| compound | space group | system | functional | remark | formation energy with Fermi level in mid gap [eV] |
|---|---|---|---|---|---|
| Cd2HgMgSe4 | No. 121 | V_Mg defect, in the growth that favours it most | r²SCAN+rVV10 with HSE06 band edges | further charges may be stable | 1.68 |